Calculated properties

HSE12 gives a V_Te^{×} center in Pd4Ag3Te (I4/mmm) (32-atom simulation cell) a density of electronic states g(E) within roughly 0.4 eV on either side of the Fermi level of 0.245 states/eV per atom.

r²SCAN gives AgAlSTe (Cc) a K0 of 56 GPa.